First-principles data

BaIrIn<sub>2</sub> (Cmcm), -1% biaxial strain in the (001) plane / DFT (r2SCAN) / computed E<sub>g</sub>: 0.0 eV
Ni<sub>3</sub>ZnO<sub>7</sub> (R-3), +2% biaxial strain in the (0001) plane, other dimensions held / hybrid DFT (HSE06) / computed E<sub>g</sub>: 2.5 eV
In2AlTe4 (I-4) / MS-B86bl / computed E<sub>g</sub>: 0.0 eV
CH<sub>4</sub> (I-43m) / vdW-DF / computed E<sub>g</sub>: 7.7 eV
NaTaO<sub>3</sub> (Pnma), at 3 GPa / PBEsol0 / computed E<sub>g</sub>: 4.5 eV [lab value: NaTaO3 (perovskite, Pnma) at ambient pressure: band gap 4.0 eV (approximate)]
φ-AgIn<sub>2</sub>, +1% uniaxial strain along [110] / HSEsol / computed E<sub>g</sub>: 0.0 eV [lab value: unstrained AgIn2 (C16, I4/mcm): band gap 0 eV (a metal, no gap)]
C<sub>14</sub>H<sub>14</sub>N<sub>4</sub>O<sub>4</sub> (P-1), -1.5% biaxial strain in the (001) plane / DD-r2SCANH / computed E<sub>g</sub>: 4.9 eV
PbZn<sub>2</sub>O<sub>3</sub> (Immm), at 5 GPa / hybrid DFT (HSE06) / computed E<sub>g</sub>: 2.8 eV
Zr<sub>2</sub>Mo<sub>3</sub>WO<sub>16</sub> (P1), +0.5% biaxial strain in the (001) plane / DFT (LDA) / computed E<sub>g</sub>: 2.9 eV
tetragonal PbTiO<sub>3</sub>, +2.25% shear strain between [110] and [001] / LDA+U / computed E<sub>g</sub>: 2.2 eV
V2GaC (P63/mmc), -1.2% biaxial strain in the (10-10) plane / hybrid DFT (HSE06) / computed E<sub>g</sub>: 0.0 eV
Ba3ScPt4 (P4/mmm) / HSE03 / computed E<sub>g</sub>: 0.0 eV
In<sub>4</sub>Al<sub>3</sub>N<sub>2</sub>As<sub>5</sub> (R3m), on the lattice of In4Ga3N2As5 / WC / computed E<sub>g</sub>: 0.0 eV
face-centered cubic Ar / HSE06+D3 / computed E<sub>g</sub>: 10.1 eV [lab value: band gap 14.2 eV (fcc)]
ordered Sr<sub>0.5</sub>Ca<sub>0.5</sub>O<sub>2</sub> (C2) / DFT-PBEsol / computed E<sub>g</sub>: 2.9 eV
MgIr2Ga2 (P4/mbm), at 3 GPa / hybrid DFT (HSE06) / computed E<sub>g</sub>: 0.0 eV
CdAs2 (I4122) / DFT (r2SCAN) / computed E<sub>g</sub>: 0.6 eV [lab value: band gap 1.0 eV (approximate value, crystalline)]
TiZr<sub>3</sub>S<sub>4</sub>Se<sub>4</sub> (P3m1), -0.5% uniaxial strain along [1-100] / TASK / computed E<sub>g</sub>: 0.8 eV
C<sub>52</sub>H<sub>32</sub>N<sub>6</sub> (P-1), at 0.5 GPa / r2SCAN+D3(BJ) (remark: doubtful: the cell isn't fully relaxed) / computed E<sub>g</sub>: 1.5 eV
C<sub>14</sub>H<sub>8</sub>S<sub>6</sub> (P2<sub>1</sub>/c), at 4 GPa / HSE06+D3(BJ) (remark: doubtful: the cell isn't fully relaxed) / computed E<sub>g</sub>: 1.3 eV
TaW<sub>4</sub>Ru<sub>4</sub> (I4/mmm) / DFT-PBEsol / computed E<sub>g</sub>: 0.0 eV
GaBPAs (R3m), -1.2% biaxial strain in the (0001) plane / BEEF-vdW / computed E<sub>g</sub>: 0.7 eV
C<sub>7</sub>H<sub>3</sub>ClN<sub>2</sub>O<sub>2</sub> (P-1), at 1.5 GPa / DSH / computed E<sub>g</sub>: 5.2 eV
ZrAgGa (P63/mmc) / hybrid DFT (HSE06) / computed E<sub>g</sub>: 0.0 eV